Calculated properties

Within GGA-PBEsol, AgAu5Ge2 (space group Amm2, orthorhombic) is found to have a density of states within about 0.4 eV of the Fermi level of 0.321 states/eV per atom and an energy of mixing from Ag3Ge and Au3Ge in the P63/mmc structure of -12.38 meV/atom.

HfZrMoSi2 (space group Cmmm, orthorhombic) was studied in HSE06, where its volume equals 16.8 Å³ per atom.

Bismuth-site manganese (Mn(Bi)) in Au6Sn2Bi (space group C2/c, monoclinic) (substitution level 1/4) was studied in r²SCAN, where its lattice constant a equals 11.69 Å, its lattice constant b equals 9.230 Å, its lattice constant c equals 7.854 Å, its mean distance from the doped site to its 10 nearest neighbours equals 2.933 Å and its change in volume per atom equals -0.793 %.

W4Mo3CrC8 (space group Amm2, orthorhombic) was studied in r2SCAN+rVV10, where its density of states within about 0.4 eV of the Fermi level equals 0.202 states/eV per atom.

Y3Sc2(11-20) surface (space group R-3m, rhombohedral) (6.8 Å thick) was studied in rMS-RPBEl (remark: doubtful: it includes the strain energy of another functional's geometry), where its surface energy equals 1.10 J/m².

Oxygen-site fluorine (F(O)) in SrRu2O6 (space group P-31m, trigonal) (substitution level 1/18) was studied in r²SCAN (remark: doubtful: the cells may differ in a second way, such as a distortion that only some of them made, so their differences needn't come from the stated change), where its substitution energy equals -3.17 eV.

Within optB88-vdW, hexagonal close-packed aluminium is found to have a density of states within about 0.4 eV of the Fermi level of 0.397 states/eV per atom.

A neutral gallium antisite on the aluminum site (Ga(Al)) (site 2 of 3) in GaAl5Sb6 (space group R3, rhombohedral) (relative to the pure elements, supercell of 48 atoms) was studied in GGA-PBEsol, where its defect formation energy equals 0.03 eV.

Within LDA, Sr2Ni3(110) surface (space group Cmce, orthorhombic) (6.7 Å thick) is found to have a density of states within about 0.4 eV of the Fermi level of 1.030 states/eV per atom.

Within r2SCAN+rVV10, Sn3Se3S (space group P21/m, monoclinic) is found to have a lattice constant a of 8.914 Å, a lattice constant b of 3.955 Å, a lattice constant c of 10.58 Å, a density of 5.671 g/cm³, a mean distance to the nearest neighbour of 2.659 Å and a β of the conventional cell of 101.1 °.

Platinum-site tin (Sn(Pt)) in L12 MnPt3 (substitution level 1/24) was studied in GGA-PBEsol, where its density of states within about 0.4 eV of the Fermi level equals 0.674 states/eV per atom, its spin polarisation near the Fermi level equals 38.95 %, its net spin moment of the cell equals 33.91 μB and its largest spin moment on one atom equals 3.802 μB.

A neutral W vacancy (site 1 of 2) in Ta3NbW2C3 (space group P3m1) (36-atom cell, from the pure elements) was studied in GGA-PBEsol, where its defect formation energy equals 2.97 eV.

Within PET-MAD-S 1.6 (machine-learned potential), ScCuB (space group Cmcm, orthorhombic) (remark: without LO-TO splitting) is found to have a top optical phonon of 739 cm⁻¹.

Within HSE06, Sc5SbTe4(001) surface (space group I4/m, tetragonal) (8.7 Å thick) is found to have a work function of 3.15 eV.

Boron-site indium (In(B)) in BaBiBS4 (space group P-1, triclinic) (substitution level 1/6) was studied in HSE06, where its substitution energy equals 1.07 eV.

Ca3Mg3Ni4O12 (space group Cmmm, orthorhombic) was studied in GGA-PBEsol, where its energy of formation equals -1.78 eV per atom.